AlCO4 in Pm; r2SCAN+rVV10; formation energy per atom: -2.02 eV/atom